DFT results

According to DFT-r2SCAN, β-ZrI2 has an electron effective mass m* of 1.00 m0.
At the r²SCAN+rVV10 level, Tl4(I2)(IO3)2I2 (P-1) shows a crystal density of 6.67 g/cm3, an energy above the convex hull of competing phases of 41 meV/atom and a cohesive energy (E_coh) of 2.73 eV per atom.
According to G₀W₀@r²SCAN, YAlSiS (P3m1) has a smallest direct energy gap from single-shot GW with r²SCAN orbitals and eigenvalues of 1.72 eV and a minimum direct gap minus fundamental gap from G0W0 on top of r2SCAN of 0.78 eV.
At the DFT-r2SCAN level, CuTlIn2Ga (P4/nmm) (without spin polarization) shows a volume per atom of 23 Å³ per atom.
At the r²SCAN+rVV10 level, Ti2CBr2 (P-3m1) shows a ΔHf of -1.3 eV per atom.
According to DFT-HSE06, AgAu3S2 (R-3m) has a computed smallest direct gap of 2.37 eV and a computed band gap including spin-orbit coupling of 1.97 eV.
At the r²SCAN+rVV10 level, WS4 (Cm) shows a net magnetization of 0.0 μB/atom.
At the DFT-HSE06 level, Y2MoO6 (I4_1/acd) shows a computed smallest direct gap of 4.10 eV, a crystal density of 5.30 g/cm3 and an energy above the convex hull of competing phases of 19 meV/atom.